Calculated properties

Task: estimate the DFT-LDA result for a neutral interstitial hydrogen atom in monoclinic ordered PbS0.75Te0.25 (Cm, #8) (32-atom cell, from the pure elements) (remark: doubtful: it includes the strain energy of another functional's geometry).
Answer: E_f 0.47 eV

Task: estimate the SevenNet-0 (machine-learned potential) result for a neutral missing iodine atom (4-fold site) in rhombohedral KYIn2I6 (R3, #146) (30-atom cell, from the pure elements).
Answer: E_f 1.89 eV

Task: estimate the rev-vdW-DF2 result for neutral antisite hafnium on the bismuth sublattice in hexagonal Hf6GaBi2 (P-62m, #189) (27-atom cell, from the pure elements) (remark: doubtful: it includes the strain energy of another functional's geometry).
Answer: E_f 2.15 eV

Q: What does r2SCAN+SOC give for neutral antisite zirconium on the niobium sublattice in rhombohedral Zr2Ti2NbN5 (R3m, #160) (40-atom cell, from the pure elements) (remark: doubtful: the cells may differ in a second way, such as a distortion that only some of them made, so their differences needn't come from the stated change)?
A: The E_f is -1.64 eV.

Task: estimate the MACE-MPA-0 (machine-learned potential) result for neutral antisite niobium on the hafnium sublattice (site 1 of 3) in triclinic Hf3Ta3NbC7 (P1, #1) (28-atom cell, from the pure elements).
Answer: E_f 1.05 eV

Q: What does rVV10 give for a neutral Sn-on-Nb antisite (site 1 of 2) in SnHfNb2S8 (P2/m) (24-atom cell, from the pure elements)?
A: The E_f is 2.07 eV.

Q: What does HSE give for neutral antisite aluminum on the gallium sublattice in hexagonal ordered Zr3Ga0.5Al0.5 (P-6m2, #187) (48-atom cell, from the pure elements) (remark: doubtful: it includes the strain energy of another functional's geometry)?
A: The E_f is 0.09 eV.

Task: estimate the GAM result for a neutral missing selenium atom (next to 2 Ba, 1 Ca and 3 Sr) in monoclinic BaSr2CaSe4 (P2/m, #10) (32-atom cell, from the pure elements) (remark: doubtful: it includes the strain energy of another functional's geometry).
Answer: E_f 3.85 eV

Q: What does GGA-PBEsol give for neutral antisite sulfur on the selenium sublattice in triclinic K2PbSSe (P-1, #2) (30-atom cell, from the pure elements) (remark: doubtful: it relaxed to a cell whose proportions differ from the given one's by over 8%)?
A: The E_f is -0.01 eV.

Task: estimate the HSE result for the neutral hafnium self-interstitial in hexagonal Hf5Pt3 (P6_3/mcm, #193) (32-atom cell, Hf-rich) (remark: doubtful: it includes the strain energy of another functional's geometry).
Answer: E_f 3.98 eV

Task: estimate the SCAN+rVV10 result for a neutral interstitial neon atom in tetragonal Mg6In2N (P4/mmm, #123) (36-atom cell, from the pure elements) (remark: doubtful: it includes the strain energy of another functional's geometry).
Answer: E_f 2.59 eV

Task: estimate the r²SCAN result for a neutral O vacancy (next to 2 Ta) in K4Ta3NbO12 (Im-3m) (40-atom cell, from the pure elements).
Answer: E_f 6.33 eV

Q: What does r²SCAN give for a neutral Ru-on-Ni antisite (12-fold site) in La6RuNi4Al3Sn (P-6m2) (30-atom cell, from the pure elements)?
A: The E_f is 0.39 eV.

Q: What does HSE give for a neutral interstitial lithium atom in pyrite-type PdN2 (48-atom cell, Pd-rich) (remark: doubtful: it includes the strain energy of another functional's geometry)?
A: The E_f is 0.23 eV.

Q: What does GGA-PBEsol give for a neutral missing silicon atom (next to 1 Si and 3 Sn) in triclinic Sn5Ge3Si4 (P1, #1) (24-atom cell, from the pure elements) (remark: doubtful)?
A: The E_f is 1.12 eV.

Task: estimate the GGA-PBEsol result for a neutral missing palladium atom (next to 1 Au and 11 Pd) in orthorhombic Pd4Au (Immm, #71) (35-atom cell, Pd-rich).
Answer: E_f 1.45 eV